| formula | space group | system | method | cell volume per atom [A^3/atom] |
|---|---|---|---|---|
| MgBi2O6 | P-421m | - | r2SCAN meta-GGA | 13.1 |
| Ba2Ag6In | P-3m1 | - | TM | 24.0 |
| tetragonal caesium uranate | I4/mmm, No. 139 | (001) biaxial strain, ε = +0.75% | optB88-vdW | 20.8 |
| monoclinic Ga$_5$NPAs$_3$ | Cm, No. 8 | - | GFN1-xTB (tight binding) | 21.0 |
| WMoAs2Br2 | P3m1 | (0001) plane strained biaxially by +1% | PET-MAD-S 1.6+D3(BJ) (machine-learned potential) | 21.0 |
| orthorhombic Rh-Ni-Al compound Rh$_3$NiAl$_6$ | Amm2, No. 38 | - | r2SCAN+rVV10 | 13.4 |
| monoclinic strontium calcium magnesium selenide SrCa$_4$MgSe$_6$ | C2/m, No. 12 | - | DFT (PBEsol) | 25.3 |
| rhombohedral cesium aluminum sulfide CsAlS$_2$ | R-3m, No. 166 | - | r2SCAN meta-GGA | 23.2 |